Simulation summary

When the reaction C5H14NSi* → CH2* + C4H12NSi* at a full inhibitor layer of (dimethylamino)trimethylsilane (bound by SiMe3(NMe2) → SiC5H14N* + ½ H2; 2.2 per nm²) on pristine Ru(10-10) (0.92 nm² supercell) is calculated with r2SCAN+rVV10 (remark: this method missed its lab check on layers' densities and losses; r2SCAN+rVV10's magnetism here may be an artefact; the products may lie far above their lowest places), the reaction energy excluding product desorption is -0.29 eV. When tricarbonyl(trimethylenemethane)ruthenium adsorbed on a full inhibitor layer of trimethoxy(phenyl)silane (bound by SiPh(OMe)3 → SiC8H11O2* + CH3O*; 1.1 per nm²), less one molecule per cell, on clean TiN(100) surface (1.78 nm² supercell) is calculated with r2SCAN+rVV10 (remark: not checked against measurements; its electronic state is in doubt), the E_ads of the molecule (negative = bound) is -1.03 eV. When HfCl4 adsorbed on a full inhibitor layer of butylphosphonic acid (bound by BuPO3H2 → PC4H10O3* + H*; 2.8 per nm²), less one molecule per cell, on wz-CoO(0001) with 5.7 bridging OH nm⁻², as a model of the native oxide on cobalt (1.40 nm² surface unit cell, gas-phase pressure of 10 Pa) is calculated with transition-state theory on HSE06-D3(BJ)//r2SCAN+rVV10 (remark: not checked against measurements; with estimated vibrations), the base-10 logarithm of the equilibrium fractional coverage of the intact adsorbate at 250 °C, without reactions is 0.0. When HfCl4 adsorbed on a full inhibitor layer of butyltrihydroxysilane (bound by Si(nBu)(OH)3 → SiC4H11O3* + ½ H2; 5.4 per nm²) on pristine Cu(111) (1.48 nm² supercell) is calculated with r2SCAN+rVV10 (remark: not checked against measurements; the reference layer relaxed to a lower form), the E_ads of the molecule (negative = bound) is -0.32 eV. When the reaction O-[C5H10F3Si]* + HfCl4 → O-HfCl3* + [C5H10F3Si]Cl at a full inhibitor layer of (dimethylamino)dimethyl(3,3,3-trifluoropropyl)silane (bound by SiMe2(C2H4CF3)(NMe2) + H* → SiC5H10F3* + C2H7N; 2.1 per nm²) on amorphous SiO2 with 4.1 OH per 100 Å² of surface (1.45 nm² supercell) is calculated with r2SCAN+rVV10 (remark: not checked against measurements; one patch of a glass that a learned potential made; the slab has a lower form), the ΔE‡ relative to the separated reactants is 1.27 eV, the activation energy from the adsorbed state is 1.95 eV, the reaction energy to the adsorbed products, relative to the separated reactants is -0.17 eV and the energy of the separated products relative to the separated reactants is 0.48 eV. We ran r2SCAN+rVV10 on tetrakis(dimethylamido)hafnium adsorbed on a full inhibitor layer of (dimethylamino)dimethyl(3,3,3-trifluoropropyl)silane (bound by SiMe2(C2H4CF3)(NMe2) → SiC6H13NF3* + CH3*; 1.3 per nm²) on pristine W(110) (1.48 nm² supercell) (remark: the inhibitors move aside, over an unknown barrier) and found that its shortest H···H distance between the molecule and an inhibitor is 1.99 Å, its height of the precursor's Hf relative to the undisturbed layer's topmost non-H atom is -1.7 Å and its Bader charge of the adsorbate is 0.00 e. We ran rev-vdW-DF2//r2SCAN+rVV10 on the reaction O-[C4H12NSi]* + Hf(NMe2)4 → O-Hf(NMe2)3* + [C4H12NSi]NMe2 (Hf(NMe2)4 = tetrakis(dimethylamido)hafnium) at a full inhibitor layer of bis(dimethylamino)dimethylsilane (bound by SiMe2(NMe2)2 + H* → SiC4H12N* + C2H7N; 2.0 per nm²) on amorphous MoO3 with 4.1 OH per nm² (a model of molybdenum's native oxide) (1.46 nm² cell) (remark: not checked against measurements; a structure isn't fully relaxed; one patch of a glass that a learned potential made) and found that its reaction energy to the adsorbed products, relative to the separated reactants is -1.13 eV. When the reaction MoO2Br* + H2 → MoHO2* + HBr on amorphous WO3 with 4.1 OH/nm² (native-oxide model for W) after O-H* + MoO2Br2 → O-MoO2Br* + HBr (1.46 nm² surface unit cell, gas-phase pressure of 10 Pa) is calculated with transition-state theory on ωB97M-V//r2SCAN+rVV10 (remark: not checked against measurements; one patch of a glass that a learned potential made), the base-10 logarithm of the per-site net rate in s⁻¹ at 150 °C, assuming no competing reactions is -9.1, the base-10 logarithm of the per-site net rate in s⁻¹ at 250 °C, assuming no competing reactions is -6.9, the base-10 logarithm of the per-site net rate in s⁻¹ at 350 °C, assuming no competing reactions is -5.4 and the base-10 logarithm of the per-site net rate in s⁻¹ at 450 °C, assuming no competing reactions is -4.3. When the reaction [C6H6N]H* + Ru(EtCp)2 → [C6H6N]Ru(EtCp)* + EtCpH (Ru(EtCp)2 = bis(ethylcyclopentadienyl)ruthenium) at a full inhibitor layer of aniline (bound by aniline → aniline*; 0.9 per nm²) on F-terminated amorphous Al2O3 (7.2 F nm⁻²) (1.11 nm² surface unit cell, gas-phase pressure of 10 Pa) is calculated with transition-state theory on optB88-vdW//r2SCAN+rVV10 (remark: not checked against measurements; an unconfirmed saddle; one patch of a glass that a learned potential made; the slab has a lower form; with estimated vibrations), the Arrhenius activation energy referenced to the adsorbed state at 250 °C is 1.94 eV, the log10 of the rate constant from the adsorbed state in s⁻¹ at 250 °C is -5.2, the log10 of the rate constant of the reverse reaction in s⁻¹ at 250 °C is 7.6 and the log10 of the reaction probability per surface collision at 250 °C is -14.3. When the reaction HfCp(NMe2)3 → Hf(C5H5)(NMe2)2* + NMe2* (HfCp(NMe2)3 = (cyclopentadienyl)tris(dimethylamido)hafnium) on bare a-HfO2 (1.19 nm² surface unit cell, gas-phase pressure of 10 Pa) is calculated with transition-state theory on ωB97M-V//r2SCAN+rVV10 (remark: r2SCAN+rVV10 missed its lab check on sticking probabilities; crowded by its periodic images; one patch of a glass that a learned potential made), the base-10 logarithm of the per-site net rate in s⁻¹ at 150 °C, assuming no competing reactions is 4.1, the base-10 logarithm of the per-site net rate in s⁻¹ at 250 °C, assuming no competing reactions is 4.1, the base-10 logarithm of the per-site net rate in s⁻¹ at 350 °C, assuming no competing reactions is 4.0 and the base-10 logarithm of the per-site net rate in s⁻¹ at 450 °C, assuming no competing reactions is 4.0. We ran optB88-vdW//r2SCAN+rVV10 on tetrakis(dimethylamido)hafnium adsorbed on a full inhibitor layer of butanethiol (bound by BuSH → C4H9S* + ½ H2; 6.5 per nm²), less one molecule per cell, on bare NiAl(110) (0.92 nm² cell) (remark: not checked against measurements; the reference layer relaxed to a lower form) and found that its E_ads of the molecule (negative = bound) is -1.12 eV. When the reaction Ru(tmm)(CO)3 → Ru(tmm)(CO)2* + CO (Ru(tmm)(CO)3 = tricarbonyl(trimethylenemethane)ruthenium) on Si0.5Ge0.5(100), with OH on each dimer's Si and H on its Ge, on alternate sides of the row (1.22 nm² cell, gas at 10 Pa) is calculated with transition-state theory on HSE06-D3(BJ)//r2SCAN+rVV10 (remark: r2SCAN+rVV10 missed its lab check on sticking probabilities; one random arrangement of the alloy; with estimated vibrations), the log10 of the rate constant from the adsorbed state in s⁻¹ at 250 °C is -4.0. When the reaction C2H3O2* → CH3* + CO2 at a full inhibitor layer of acetic acid (bound by AcOH → C2H3O2* + ½ H2; 5.2 per nm²) on distorted bare cubic TaN(100) surface (1.54 nm² supercell) is calculated with rev-vdW-DF2//r2SCAN+rVV10 (remark: r2SCAN+rVV10 missed its lab check on layers' densities and losses; the ideal slab's distortion is peculiar to this cell), the reaction energy excluding product desorption is 2.08 eV. When the reaction N-H* + Ru(tmm)(CO)3 → N-Ru(CO)3(tmm·H)* (Ru(tmm)(CO)3 = tricarbonyl(trimethylenemethane)ruthenium) on silicon (100)-(2×1) surface in which every dimer carries one NH2 group and one hydrogen atom (NH2 always on the same side of the row) (1.18 nm² surface unit cell, gas-phase pressure of 10 Pa) is calculated with transition-state theory on r2SCAN+rVV10 (remark: this method missed its lab check on sticking probabilities; the saddle may be that of another motion; with estimated vibrations), the Arrhenius activation energy referenced to the adsorbed state at 250 °C is 1.05 eV, the log10(ν / s⁻¹) of the reaction out of the adsorbed state at 250 °C is 11.8, the log10 of the rate constant from the adsorbed state in s⁻¹ at 250 °C is 1.7, the log10 of the rate constant of the reverse reaction in s⁻¹ at 250 °C is 7.0 and the log10 of the forward turnover frequency in s⁻¹ at 250 °C, neglecting the reverse reaction is -7.5. When the reaction [C6H6N]* + HfCl4 → Cl* + [C6H6N]HfCl3 at a full inhibitor layer of aniline (bound by aniline + OH* → C6H6N* + H2O; 3.3 per nm²) on hydroxylated h-La2O3(0001) with 10.0 OH nm⁻² (1.20 nm² supercell) is calculated with rev-vdW-DF2//r2SCAN+rVV10 (remark: not checked against measurements; in the adsorbed product the ligand only bridges to the surface; other bonds change too; the slab has a lower form; the surface has many forms, and lower ones may exist), the reaction energy to the adsorbed products, relative to the separated reactants is -1.01 eV. When bis(ethylcyclopentadienyl)ruthenium adsorbed on a full inhibitor layer of aniline (bound by aniline → C6H6N* + ½ H2; 3.0 per nm²) on pristine Rh(111) (0.99 nm² supercell) is calculated with r2SCAN+rVV10 (remark: crowded by its periodic images; r2SCAN+rVV10's magnetism here may be an artefact), the smallest separation between an H atom of the molecule and an N atom of an inhibitor is 2.36 Å, the height of the precursor's Ru relative to the undisturbed layer's topmost non-H atom is 0.9 Å and the Bader charge of the adsorbate is -0.01 e. When bis(cyclopentadienyl)ruthenium adsorbed on amorphous InGaZnO4 with 6.9 OH per 100 Å² of surface (1.16 nm² supercell) is calculated with ωB97M-V//r2SCAN+rVV10 (remark: not checked against measurements; one patch of a glass that a learned potential made; the slab has a lower form), the E_ads of the molecule (negative = bound) is -1.03 eV. When MoCl5 adsorbed on a full inhibitor layer of CF3C2H4SH (bound by CF3C2H4SH → C3H4SF3* + ½ H2; 5.9 per nm²) on pristine Mo(110) (1.54 nm² supercell) is calculated with transition-state theory on optB88-vdW//r2SCAN+rVV10 (remark: not checked against measurements; with estimated vibrations), the decadic logarithm of the molecular desorption rate constant in s⁻¹ at 250 °C is 12.7. We ran transition-state theory on HSE06-D3(BJ)//r2SCAN+rVV10 on HfCl4 adsorbed on a full inhibitor layer of (dimethylamino)trimethylsilane (bound by SiMe3(NMe2) + H* → SiC3H9* + C2H7N; 2.3 per nm²), less one molecule per cell, on rutile SnO2(110) with 4.7 nm⁻² terminal OH and 4.7 nm⁻² bridging OH (1.29 nm² surface unit cell, gas-phase pressure of 10 Pa) (remark: not checked against measurements; sensitive to the slab's thickness; with estimated vibrations) and found that its base-10 logarithm of the equilibrium fractional coverage of the intact adsorbate at 250 °C, without reactions is 0.0. We ran transition-state theory on rev-vdW-DF2//r2SCAN+rVV10 on tricarbonyl(trimethylenemethane)ruthenium adsorbed on β-Si3N4(0001) with 6.0 Cl and 6.0 NH per nm² (1.50 nm² cell, gas at 10 Pa) (remark: not checked against measurements) and found that its base-10 logarithm of the equilibrium fractional coverage of the intact adsorbate at 250 °C, without reactions is -10.6.